{"formula": "PdTaTiHf(110)", "sg": "P4mm", "case": "9.1 Å thick layer", "xc": "HISS", "remark": "doubtful: it includes the strain energy of another functional's geometry", "surface energy γ [J/m^2]": 2.10}
{"formula": "TlCs2As(010)", "sg": "Amm2", "case": "5.6 Å thick layer", "xc": "DFT-PBEsol", "EA [eV]": 1.14}
{"formula": "PtPdGe(100)", "sg": "P4/nmm", "case": "3.8 Å thick layer", "xc": "r2SCAN+SOC", "work function φ [eV]": 4.87}
{"formula": "CsRbOsO4", "sg": "I-4", "xc": "DFT (LDA)", "remark": "doubtful", "hole conductivity effective mass (directional harmonic mean) [m0]": 9.107}